Computed values

Compound & Space group & System & Method & Strain energy per atom [meV atom⁻¹] & Average in-plane stress (σ$_{xx}$ + σ$_{yy}$)/2 (tensile > 0) [GPa] \\
\hline
Fe3Co2Ni7 & P-4m2 & -1.2% biaxial strain in the (001) plane & MEAM (force field) & 2.910 & -3.527 \\
rhombohedral Al$_2$NP & R3m & +1.5% biaxial strain in the (0001) plane & PBE & 4.766 & 3.285 \\